Computed values

Q: What does r²SCAN+rVV10 give for a Mo atom (in Cl4Mo; bonded to 4 Cl, and to 2 Ru and Al of the surface) of reacted MoCl5 (split into Cl4Mo (on Al and Ru) and Cl (on Al and Ru)) on clean RuAl(110) (adsorbed at an areal density of 1.00/nm²) (remark: other products may be lower)?
A: The minimum bond distance r_min(Mo–Cl) is 2.41 angstrom, the longest Mo–Cl bond is 2.53 angstrom, the shortest Mo(adsorbate)–Ru(surface) bond length is 2.21 angstrom, the max. Mo-Ru bond length (adsorbate-substrate) is 3.15 angstrom, the length of the Mo-Al bond to the substrate is 3.13 angstrom and the height z (z = 0 at the top heavy atom of the adsorbate-free surface) is 2.0 angstrom.

Q: What does r²SCAN+rVV10 give for a Mo atom (in Cl4Mo; bonded to 4 Cl, and to 3 Ru of the surface) of reacted MoCl5 (split into Cl4Mo (on Ru) and Cl (on Ru)) on (0001) face of ruthenium with 25% of its hcp hollows filled by oxygen in a 2×2 superstructure (adsorbed at an areal density of 0.99/nm²) (remark: other products may be lower)?
A: The minimum bond distance r_min(Mo–Cl) is 2.31 angstrom, the longest Mo–Cl bond is 2.43 angstrom, the length of the Mo-Ru bond to the substrate is 2.66 angstrom and the height z (z = 0 at the top heavy atom of the adsorbate-free surface) is 1.0 angstrom.